Computed values

| Formula | Case | Method | Remark | Quadrupolar coupling constant C_Q for nitrogen-14 [MHz] |
|---|---|---|---|---|
| AlN | defect pair of a hafnium-on-aluminum substitution and a hafnium-on-aluminum substitution (HfAl–HfAl), charge -1, spin 1/2, about Cs symmetry, nucleus: N with 2 Al at 1.77 to 1.83 Å and 2 Hf at 2.09 Å, 2.09 Å from the atom with the most spin | r²SCAN on HSE06 geometries | the sign means little, as η is near 1 | -0.72 |